First-principles data

formula; case; theory; remark; algebraically smallest eigenvalue of Pij, the elastic dipole tensor, in the -1 charge state with EF at the valence-band edge (positive if the crystal expands) [eV]; intermediate principal component of the defect elastic dipole in charge state -1, Fermi energy at the valence-band maximum, positive for a defect that expands the host [eV]; largest principal value of the elastic dipole tensor in charge state -1 with the Fermi level at the VBM (positive for lattice expansion) [eV]
CuAu-type InGaAs2; pair made of an In-site vacancy and Te on the As site, an ordered alloy, in its lowest form at each charge; HSE06; not checked against measurements; -12.2; -5.4; -1.2